When Mg vacancy in MgAl2S4 (space group Pnma) is calculated with r²SCAN with HSE06 band edges (remark: further charges may be stable), the zero-phonon line for electron capture in charge state -1 is 2.55 eV, the relaxation energy for electron capture in charge state -1 is 0.58 eV, the average phonon energy for electron capture in charge state -1 is 42 meV, the Huang–Rhys factor (lower bound) for electron capture in the -1 charge state is 14.0, the classical ΔE<sub>b</sub> for nonradiative electron capture at charge -1 is 1.65 eV and the E<sub>em</sub> (radiative e⁻ capture, initial charge -1) is 1.96 eV.

When an O monovacancy in sodium tantalum oxide NaTa<sub>3</sub>O<sub>8</sub> (space group Ibam) (Wyckoff position 16k (0.19, 0.36, 0.3)) is calculated with r²SCAN with HSE06 band edges (remark: further charges may be stable), the number of unpaired electrons (q = +2) is 0.00 and the number of unpaired electrons (q = +1) is 1.

When Cl on S's site in TlTaS3 (space group Pnma) (site 4c at 0.25 0.25 0.79, in the growth that favours it most) is calculated with r²SCAN with HSE06 band edges, the E<sub>form</sub> (E<sub>F</sub> at midgap) is -0.17 eV.

We ran r²SCAN on the (0001) facet of titanium niobium gallium carbide TiNbGaC (space group P-6m2) (outermost layer Ga, subsurface Ti and, on the other side, outermost layer Ti, subsurface C) and found that its average surface energy is 2.31 J/m² and its average isotropic surface stress (positive = tensile) is 1.5 N/m.

When the fergusonite yttrium orthoniobate(110) surface (outermost layer YO, subsurface O, from the bulk band edges) is calculated with HSE, the electron affinity is 1.1 eV.

We ran r²SCAN on the Ti<sub>3</sub>Mn<sub>3</sub>SiAs<sub>2</sub>(0001) surface (space group P-62m) (outermost layer Ti<sub>3</sub>Si, subsurface Mn<sub>3</sub>As<sub>2</sub>) and found that its work function is 3.8 eV.

When the (100) facet of tin germanide SnGe<sub>3</sub> (space group P-4m2) (outermost layer a half-occupied layer of Ge, subsurface SnGe) is calculated with r²SCAN, the isotropic part of the surface stress tensor (positive for tension) is -0.4 N/m.

We ran r²SCAN on vacancy-mediated La diffusion on the Ga sublattice in gallium mononitride (charge state -3) and found that its migration energy for two-dimensional diffusion in the (0 0 1) plane is 2.73 eV and its upper bound to the energy barrier for migration in three dimensions is 3.01 eV.

We ran DD-RSH-CAM on Mo-site Co in 2H-moly disulfide (space group P6<sub>3</sub>/mmc) and found that its acceptor ionization energy (0/−) is 0.36 eV, its (0/−) charge transition level below the CBM is 1.11 eV, its (−/2−) charge transition level above the VBM is 0.95 eV and its (−/2−) charge transition level below the CBM is 0.52 eV.

When the (001) facet of Mg<sub>2</sub>Ag<sub>2</sub>In intermetallic (space group C2/c) (outermost layer Ag, subsurface Mg) is calculated with r²SCAN, the Δz of surface Ag (positive away from the slab center) is -0.36 Å.

When the (0001) facet of LaIr<sub>3</sub> intermetallic (space group R-3m) (outermost layer Ir, subsurface La) is calculated with r²SCAN, the work function is 3.2 eV.

When the (001) surface of CuRhSnS4 (space group Imma) (ending in 2 S over 2 Sn, from the bulk band edges) is calculated with r²SCAN, the valence band maximum below the vacuum level is 5.4 eV.

When the Ni<sub>2</sub>Te<sub>3</sub>O<sub>8</sub>(001) surface (space group C2/c) (outermost layer O, subsurface Te, from the bulk band edges) is calculated with r²SCAN+U, the electron affinity is 2.4 eV.

When interstitial Cr in cubic Sc2O3 (space group Ia-3) is calculated with r²SCAN with HSE06 band edges (remark: further charges may be stable), the number of unpaired electrons (q = +5) is 1, the number of unpaired electrons (q = +4) is 2, the number of unpaired electrons (q = +3) is 3, the number of unpaired electrons (q = +1) is 1 and the number of unpaired electrons (q = 0) is 0.00.

When the (100) surface of BaPtAuAl5 (space group Imm2) (ending in BaPtAuAl5 over BaPtAuAl5) is calculated with r²SCAN, the work function is 4.0 eV.

We ran HSE on P-site C in magnesium silicon diphosphide (space group Pna2<sub>1</sub>) (4a site at (0.05, 0.61, 0.36)) (remark: further charges may be stable) and found that its (+/0) charge transition level above the VBM is 0.02 eV, its donor ionization energy (+/0) is 2.52 eV, its acceptor ionization energy (0/−) is 0.31 eV and its (0/−) charge transition level below the CBM is 2.23 eV.

When Se-site N in BaB<sub>2</sub>Se<sub>4</sub> (space group Cc) (Wyckoff position 4a at (0.31, 0.05, 0.79), chemical potentials most favourable to the defect) is calculated with r²SCAN+rVV10 with HSE06 band edges (remark: further charges may be stable), the formation energy in the +1 charge state with the Fermi level at the valence band maximum is 2.67 eV, the formation energy in the 0 charge state with the Fermi level at the valence band maximum is 2.62 eV and the formation energy in the -1 charge state with the Fermi level at the valence band maximum is 3.57 eV.

When the delafossite YCuO<sub>2</sub>(01-15) surface (space group R-3m) (outermost layer a half-occupied layer of YO<sub>2</sub>, subsurface Cu, from the bulk band edges) is calculated with r²SCAN, the electron affinity is 2.3 eV.

We ran r²SCAN on Hf3NbC4 (space group R-3m) and found that its formation enthalpy is -1.0 eV atom⁻¹.

When the (100) facet of MgVRhIr intermetallic (space group P4mm) (outermost layer RhIr, subsurface MgV) is calculated with r²SCAN, the work function is 4.2 eV.

We ran r²SCAN+rVV10 on La3CuSnSe7 (space group P63) and found that its distance between the nearest copper and selenium atoms is 2.37 Å, its distance between the nearest tin and selenium atoms is 2.49 Å and its distance between the nearest lanthanum and selenium atoms is 2.96 Å.

When the Mo<sub>5</sub>B<sub>2</sub>P(110) surface (space group I4/mcm) (outermost layer Mo<sub>2</sub>P<sub>2</sub>, subsurface 2 Mo and, on the other side, outermost layer 2 Mo, subsurface B) is calculated with r²SCAN, the average surface energy is 2.84 J/m² and the average isotropic surface stress (positive = tensile) is 4.5 N/m.

We ran r²SCAN with HSE06 band edges on C-site P in Al<sub>5</sub>C<sub>3</sub>N (space group P6<sub>3</sub>/mmc) (2a site at (0, 0, 0)) and found that its (+/0) charge transition level above the VBM is 2.30 eV and its donor ionization energy (+/0) is 0.02 eV.

When vanadium-site W in strontium metavanadate (space group C2/m) is calculated with r²SCAN with HSE06 band edges (remark: further charges may be stable; The perfect crystal gains by a distortion that a defect or a carrier set off in another calculation, so it is probably unstable at 0 K, and these numbers are for the undistorted form), the emission FWHM at 300 K for hole capture in charge state 0 is 0.59 eV.